First-principles data

r2SCAN gives the (11-20) surface of KIrF6 (R-3m) (11.4 Å film) a surface energy of 0.11 J/m2.

MACE-MPA-0 (machine-learned potential) predicts that the point defect Al_{Zn} in tetragonal FeIr₂Zn (P4/mmm) (1 out of 8) has a substitution energy of -1.33 eV.